First-principles data

When interstitial O in amorphous In-Zn oxide (In:Zn = 1:3) (at a site where it rests at charge 0 as a peroxide ion, with O bonded to Zn at 1.98 Å, Zn at 2.04 Å, Zn at 2.42 Å, and O bonded to Zn at 1.98 Å, Zn at 2.04 Å) is calculated with DD-PBE0 (remark: a learned potential made the glass; not checked against measurements, and a related check on crystals missed; one site in one model), the transition level below conduction band (0/-2) is 0.66 eV and the transition level above valence band (0/-2) is 2.12 eV.
When the aqueous cleavage of the Si-O bond of Si(CH3)3-OSi(OH)3 (a cluster model of a silylated oxide or low-k film) by NH2O⁻ (3 further explicit waters, etchant at 1 mol/L, associative path) is calculated with B3LYP-D4/C-PCM (remark: this method missed its lab check), the Gibbs energy rise at 25 °C (between the two points that set ωB97M-V's barrier) is 111.9 kJ/mol.
We ran r²SCAN on the Y vacancy on Y-terminated CrB-type YSi(010) (ideal cut, lowest-energy termination) (remark: not checked against measurements; uses lower magnetic states in which it wasn't relaxed; this ideal face wouldn't be stable in equilibrium) and found that its Vineyard attempt frequency (along [001]) is 18 THz and its magnitude of the saddle's imaginary frequency (along [001]) is 2.5 THz.
When the gas-phase dissociation InF3(thf)⁺ (rearranged) → InF3 + THF⁺ (thf: tetrahydrofuran) is calculated with ωB97M-V//ωB97X-D3(BJ) (remark: not checked against measurements), the dissociation energy at 0 K is 0.91 eV.
When Nb on Zn's site in wurtzite ZnO (P63mc) (charge +3, no free-carrier scattering, 1e20 defects/cm³, averaged over directions) is calculated with HSE06 (partly with r2SCAN force constants) + T-matrix and Boltzmann transport (remark: the same calculation in r2SCAN missed its lab check on dopants that give free carriers; the defect's scattering is probably a little low; the change in the bonds probably reaches beyond the atoms calculated), the lattice thermal conductivity at 300 K (free paths limited by boundaries to 20 nm) is 7.58 W/(m K), the lattice thermal conductivity at 300 K (free paths limited by boundaries to 100 nm) is 12.3 W/(m K) and the lattice thermal conductivity at 300 K (free paths limited by boundaries to 1000 nm) is 19.1 W/(m K).
When an unsupported (10-10) film with a thickness of 0.7 nm, made of hexagonal Ru (P63/mmc, hexagonal) (6 atomic planes, Ru termination top and bottom with bulk-truncated d12 = 0.78 Å, ordered F adsorption on the top side, coverage 8.7 atoms/nm², 300 K, I ∥ [0001]) is calculated with RPBE on rescaled r2SCAN geometries (remark: not checked against measurements; functionals differ widely on its moments), the ballistic conductance per width (Fermi level shifted by -0.2 eV) is 8.67 G₀/nm, the ballistic conductance per width (Fermi level shifted by -0.1 eV) is 8.83 G₀/nm, the ballistic conductance per width (Fermi level shifted by +0.1 eV) is 7.86 G₀/nm and the ballistic conductance per width (Fermi level shifted by +0.2 eV) is 7.41 G₀/nm.
We ran LDA on polar Pca2₁ HfO2 containing Nd on 6.25% of cation sites together with compensating O-site vacancies on 1.56% of O sites ((001) thin film under +2% biaxial strain, one quasirandom Hf30Nd2O63 supercell) (remark: not checked against measurements; 4f levels left out) and found that its computed band gap (counting any defect levels) is 3.36 eV.
When Si(nPr)(OMe)3 adsorbed on amorphous SiO2 with 2.1 OSiMe3 and 2.1 OH per nm² (molecular adsorption, coverage 0.69 nm⁻²) is calculated with HSE06-D3//r2SCAN+rVV10 (remark: not checked against measurements; one small patch, and a learned potential made the glass; the surface is metastable, as it has a lower form), the adsorption energy (negative if bound) is -0.86 eV.